{"compound": "Si(100)-(2×1) with the dangling bond of each dimer atom saturated by H", "system": "band of the C-H stretch of CH2 bonded to C and N (the 2nd highest in wavenumber of 4 such; 3 modes per cell) at the reacting site after the step Si-H* + Hf(NEt2)4 → Si-Hf(NEt2)3* + HNEt2, 1.2 nm² cell", "method": "r²SCAN+rVV10", "remark": "the product may have lower forms", "harmonic wavenumber of the lowest mode in the band [cm-1]": 2941, "highest harmonic frequency in the band [cm-1]": 2967}
{"compound": "hydroxylated α-Al₂O₃(0001) (15.3 bridging OH/nm²)", "system": "band of the Al-O stretch of OH bonded to two Al (mixed with the bend of OH bonded to two Al; 2 modes per cell) at the reacting site after the step Ru(dmbd)(CO)3 → Ru(dmbd)(CO)2* + CO (dmbd = 2,3-dimethylbutadiene), 1.4 nm² cell", "method": "r²SCAN+rVV10", "remark": "such values missed their lab check in r2SCAN+rVV10; the product may have lower forms; less sure, as it couples to atoms that were held", "harmonic wavenumber of the lowest mode in the band [cm-1]": 651, "highest harmonic frequency in the band [cm-1]": 662}
{"compound": "(101)-oriented alpha-cristobalite SiO₂ with 4.9 Q3 Si-OH surface sites per nm²", "system": "band of the symmetric N-C stretch of CH3 bonded to N (3 modes per cell) at the reacting site after the step Hf-O-H* + Zr(NMe2)4 → Hf-O-Zr(NMe2)3* + HNMe2 (earlier: HfCl4 binds at O-H and loses Cl as HCl, then H2O replaces the grafted group's Cl with OH, releasing HCl (three times)), 1.6 nm² cell", "method": "r²SCAN+rVV10", "remark": "such values missed their lab check in r2SCAN+rVV10; the product may have lower forms", "harmonic wavenumber of the lowest mode in the band [cm-1]": 931, "highest harmonic frequency in the band [cm-1]": 974}
{"compound": "aminated monoclinic HfO₂(001) bearing 3.8 μ-NH₂ and 3.8 μ-OH per nm²", "system": "band of the rock of NH2 bonded to two Hf (2 modes per cell) at the reacting site before the step N-H* + MoO2Cl2 → N-MoO2Cl* + HCl, 1.1 nm² cell", "method": "r²SCAN+rVV10", "remark": "such values missed their lab check in r2SCAN+rVV10", "harmonic wavenumber of the lowest mode in the band [cm-1]": 581, "highest harmonic frequency in the band [cm-1]": 586}
{"compound": "Si₀.₅Ge₀.₅(100) with every dimer's Si capped by OH and its Ge by H, the OH groups on alternate sides of the row", "system": "band of the O-H stretch of weakly hydrogen-bonded OH bonded to Si (2 modes per cell) at the reacting site after the step O-H* + SiMe3(NMe2) → O-SiMe3* + HNMe2, 1.2 nm² cell", "method": "r²SCAN+rVV10", "remark": "one random arrangement of the alloy; the product may have lower forms", "harmonic wavenumber of the lowest mode in the band [cm-1]": 3753, "highest harmonic frequency in the band [cm-1]": 3768}
{"compound": "clean Ir(111) surface", "system": "band of the rock of CH3 bonded to Si (the highest in wavenumber of 3 such; 3 modes per cell) at the reacting site before the step SiMe3* → SiMe2* + Me* (earlier: SiMe3(NMe2) dissociates at its bond to NMe2), 1.0 nm² cell", "method": "r²SCAN+rVV10", "remark": "such values missed their lab check in r2SCAN+rVV10", "harmonic wavenumber of the lowest mode in the band [cm-1]": 822, "highest harmonic frequency in the band [cm-1]": 838}
{"compound": "β-Si₃N₄(0001) with 6.0 NH₂/nm² and 6.0 NH/nm²", "system": "band of the bend of CH bonded to two C and Ru (mixed with the C-C stretch of CH bonded to two C and Ru; the highest in wavenumber of 7 such; 2 modes per cell) at the reacting site after the step Ru(chd)(CO)3 → Ru(chd)(CO)2* + CO (chd = 1,3-cyclohexadiene), 1.5 nm² cell", "method": "r²SCAN+rVV10", "remark": "such values missed their lab check in r2SCAN+rVV10; the product may have lower forms", "harmonic wavenumber of the lowest mode in the band [cm-1]": 1419, "highest harmonic frequency in the band [cm-1]": 1452}
{"compound": "Ge(110) surface with all other sites capped by H", "system": "band of the bend of GeH bonded to three Ge (4 modes per cell) beside the reacting site before the step B2H6(g) → BH3* + BH3(g) (at two bonded surface atoms (bare Ge and bare Ge)), 1.4 nm² cell", "method": "r²SCAN+rVV10", "harmonic wavenumber of the lowest mode in the band [cm-1]": 540, "highest harmonic frequency in the band [cm-1]": 588}
{"compound": "AlN(10-10), with one OH on each top Al and one H on each top N", "system": "band of the antisymmetric deformation of CH3 bonded to N (12 modes per cell) at the reacting site after the step O-H* + Hf(NMe2)4 → O-Hf(NMe2)3* + HNMe2, 0.9 nm² cell", "method": "r²SCAN+rVV10", "remark": "noisy force constants; the product may have lower forms", "harmonic wavenumber of the lowest mode in the band [cm-1]": 1454, "highest harmonic frequency in the band [cm-1]": 1510}
{"compound": "a-InGaZnO₄ (6.9 OH/nm²)", "system": "band of the antisymmetric C-H stretch of CH3 bonded to C (6 modes per cell) at the reacting site after the step O-H* + Si(OEt)4 → O-Si(OEt)3* + EtOH, 1.2 nm² cell", "method": "r²SCAN+rVV10", "remark": "such values missed their lab check in r2SCAN+rVV10; one small patch, and a learned potential made the glass; the product may have lower forms", "harmonic wavenumber of the lowest mode in the band [cm-1]": 3080, "highest harmonic frequency in the band [cm-1]": 3104}
{"compound": "clean Mo(110) surface", "system": "band of the up-and-down vibration of H bonded to three Mo (mixed with the in-plane vibration of H bonded to three Mo; 3 modes per cell) at the reacting site after the step SiH2* → SiH* + H* (earlier: SiH4 dissociates at its bond to H, then the fragment gives H to the face), 1.1 nm² cell", "method": "r²SCAN+rVV10", "remark": "such values missed their lab check in r2SCAN+rVV10; the product may have lower forms", "harmonic wavenumber of the lowest mode in the band [cm-1]": 1128, "highest harmonic frequency in the band [cm-1]": 1156}
{"compound": "fluorinated MgO(111), with 13.1 bridging F per nm²", "system": "band of the antisymmetric Mg-F stretch of F bonded to three Mg (mixed with the Mg-F stretch of F bonded to three Mg; motion of the slab's own bonds; 15 modes per cell), 0.9 nm² cell", "method": "r²SCAN+rVV10", "remark": "such values missed their lab check in r2SCAN+rVV10", "harmonic wavenumber of the lowest mode in the band [cm-1]": 410, "highest harmonic frequency in the band [cm-1]": 461}
{"compound": "clean Cu(111) surface", "system": "band of the umbrella of CH3 bonded to Si (3 modes per cell) at the reacting site after the step SiMe3(NMe2) → SiMe3* + NMe2*, 0.9 nm² cell", "method": "r²SCAN+rVV10", "remark": "such values missed their lab check in r2SCAN+rVV10; the product may have lower forms", "harmonic wavenumber of the lowest mode in the band [cm-1]": 1236, "highest harmonic frequency in the band [cm-1]": 1251}
{"compound": "clean Al(111) surface", "system": "band of the antisymmetric C-H stretch of CH3 bonded to N (4 modes per cell) at the reacting site after the step SiMe3* → SiMe2* + Me* (earlier: SiMe3(NMe2) dissociates at its bond to NMe2), 1.1 nm² cell", "method": "r²SCAN+rVV10", "remark": "such values missed their lab check in r2SCAN+rVV10; the product may have lower forms", "harmonic wavenumber of the lowest mode in the band [cm-1]": 3032, "highest harmonic frequency in the band [cm-1]": 3081}